First-principles data

compound	space group	case	functional	remark	result
ThCo9Si2	I41/amd, No. 141	Al_{Co} (10-fold site), on 1 of 18 sublattice sites	PBEsol	-	density of states within about 0.4 eV of the Fermi level 1.217 states/eV per atom; spin polarisation near the Fermi level -32.40 %; net spin moment of the cell 12.14 μB; largest spin moment on one atom 0.966 μB
Rb2LiIrH6 (11-20)	P-3m1, No. 164	film 11.8 angstroms in thickness	LDA	doubtful: it includes the strain energy of another functional's geometry	surface energy 0.4 J/m2
CuCo2Te4	I41/amd, No. 141	Sb_{Te}, on 1 of 16 sublattice sites	HSE06	-	density of states within about 0.4 eV of the Fermi level 0.246 states/eV per atom
VPt3Zn2 (110)	P4/mmm, No. 123	film 7.8 angstroms in thickness	vdW-DF3-opt1	doubtful: it includes the strain energy of another functional's geometry	surface energy 2.3 J/m2
Pt3Ni4	R-3m, No. 166	-	PBEsol	-	lowest optical phonon at the zone centre (negative if imaginary) 36.74 cm⁻¹
BeZn3S4 (100)	I-42m, No. 121	film 10.5 angstroms in thickness	PET-OMat-S (machine-learned potential)	-	surface energy 1.2 J/m2
CsTeSe3 (001)	P21/c, No. 14	film 19.6 angstroms in thickness	v2-sregTM	-	ionization potential 4.0 eV
NaBa2Ta3O9	P-3m1, No. 164	N_{O} (4-fold site), on 1 of 18 sublattice sites	MS1	-	density of states within about 0.4 eV of the Fermi level 0.176 states/eV per atom
K2TlVSe4 (001)	I-42m, No. 121	film 19.1 angstroms in thickness	AM05	-	ionization potential 5.1 eV
Sc3AsTe3	P21/m, No. 11	-	r2SCAN+SOC	-	density of states within about 0.4 eV of the Fermi level 0.169 states/eV per atom
FeAu4	-	thin (101)-oriented layer, film thickness ~8 Å, {551}-oriented with respect to the parent cubic axes	HSE06	-	magnetic moment 0.7 μB/atom
Pb2Sn4S3Se3	P2/m	Ga substituting for Sn (site 1 of 2), 1 in 8	BEEF-vdW	doubtful: it includes the strain energy of another functional's geometry	substitution energy 0.4 eV
CuGeNO (010)	Pmc21, No. 26	film 13.5 angstroms in thickness	r2SCAN+D3(BJ)	-	ionization potential 5.6 eV
HMnNiO3	Cmc21, No. 36	Al_{Mn}, on 1 of 4 sublattice sites	r2SCAN+rVV10	-	net spin moment of the cell 4 μB; largest spin moment on one atom 3.366 μB
CaCu12	C2/m, No. 12	neutral C_{i}, 26-site supercell	HSE06	-	density of states within about 0.4 eV of the Fermi level 0.250 states/eV per atom
SrAuAs (11-20)	P63/mmc, No. 194	film 8.9 angstroms in thickness	HISS	-	calculated smallest direct gap 1.108 eV
Cd2GeAs4	Pnma, No. 62	Ga_{Ge}, on 1 of 4 sublattice sites	HSE06	doubtful: it includes the strain energy of another functional's geometry	substitution energy 0.0 eV
LaZrTe3	C2/m, No. 12	-	PET-MAD-S 1.6 (machine-learned potential)	-	volume 32 Å³/atom
Co2PtNi9	P4/mmm	Cu substituting for Ni (site 1 of 4), 5.56% Cu	PBEsol	-	density of states within about 0.4 eV of the Fermi level 1.384 states/eV per atom; spin polarisation near the Fermi level -62.73 %; net spin moment of the cell 17.81 μB; largest spin moment on one atom 1.742 μB
V2MoAu	P4/nmm	(100) surface, 9.2 Å film	HSE03	-	density of states within about 0.2 eV of the Fermi level 0.648 states/eV per atom
CdGaNO	Pca21, No. 29	Pb_{Ga}, on 1 of 8 sublattice sites	r2SCAN+rVV10	-	substitution energy 3.5 eV
Mg6ZnInGa	P-62c, No. 190	-	LDA	-	formation energy -0.1 eV/atom
TiSn2PtS8	P2/m, No. 10	neutral Pt_{i}, 24-atom host supercell, chemical potentials taken from the elemental phases	PET-MAD-S 1.6 (machine-learned potential)	doubtful: it includes the strain energy of another functional's geometry	formation energy 1.0 eV
Ca3RhCu (001)	Pmmn, No. 59	film 19.4 angstroms in thickness	GAM	doubtful	density of states within about 0.2 eV of the Fermi level 0.673 states/eV per atom
BaRuO4F	C2/m, No. 12	-	PBEsol	-	lattice constant a 10.46 Å; lattice constant b 8.275 Å; lattice constant c 7.341 Å
Sc3Co2Pd	P4/mmm, No. 123	neutral Sc_{Co}, 24-site supercell	PBEsol	-	density of states within about 0.4 eV of the Fermi level 0.694 states/eV per atom; spin polarisation near the Fermi level 1.41 %; net spin moment of the cell 1.487 μB; largest spin moment on one atom 0.450 μB
TiMnRhSn	F-43m, No. 216	neutral V_{Sn}, 32-site supercell	r2SCAN	doubtful: the moment doesn't fit the electron count, so bands are partly filled on this k-mesh	net spin moment of the cell 22.11 μB; largest spin moment on one atom 3.277 μB
SrMgAg (100)	P4/nmm, No. 129	film 6.8 angstroms in thickness	r2SCAN	-	mean distance to the nearest neighbour 3.001 Å; distance between the film's outermost nuclei 4.532 Å; shortest distance between two atoms 2.796 Å
HfRhCuZn	F-43m	-	r2SCAN+D3(BJ)+SOC	-	density of states within about 0.4 eV of the Fermi level 0.582 states/eV per atom
ordered Cs0.25K0.25Na2.5As	C2/m, No. 12	-	r2SCAN	doubtful: the gap is so narrow that the bands may be inverted	hole mass (harmonic mean over directions) 0.211 m_e
FrRbMnF5	Pmmm	O substituting for F (5-fold site), 1 in 20	r2SCAN	-	calculated widest gap near the Fermi level 1.161 eV; calculated gap between filled and empty levels 1.161 eV
IrCo (11-20)	P-6m2, No. 187	film 5.3 angstroms in thickness	HSE06	-	density of states within about 0.2 eV of the Fermi level 0.399 states/eV per atom; spin polarisation near the Fermi level -35.03 %; largest spin moment on one atom 2.319 μB